Task: estimate the GGA-PBE result for FeCo2P2 (C2/m).
Answer: formation energy -0.3 eV/atom

Task: estimate the r²SCAN result for B4 Nb1 W5 (Pmm2) (non-spin-polarized).
Answer: formation energy -0.4 eV/atom

Q: What does r²SCAN give for ZrMo2Ni2B4 (Immm)?
A: The formation energy is -0.5 eV/atom.

Q: What does r2SCAN+U give for Mn3 O6 Re1 (P21/c)?
A: The formation energy is -1.9 eV/atom.

Q: What does GGA-PBE give for LaBi2O4Cl (P4/mmm)?
A: The formation energy is -2.0 eV/atom.

Q: What does r2SCAN+U+rVV10 give for Cl5 K2 Ni1 (P4/mmm)?
A: The formation energy is -1.5 eV/atom.

Q: What does GGA-PBE give for H8 Mg1 V11 (P4/mmm)?
A: The formation energy is -0.1 eV/atom.

Q: What does r²SCAN give for Al1 Cs2 F7 (Cmmm)?
A: The formation energy is -2.8 eV/atom.